Q: What does r2SCAN+rVV10 give for neutral oxygen at an interstitial site in NbWCo4 in P-3m1 (36-atom cell, chemical potentials of the pure elements) (remark: doubtful: it includes the strain energy of another functional's geometry)?
A: The ΔE_f is -1.50 eV.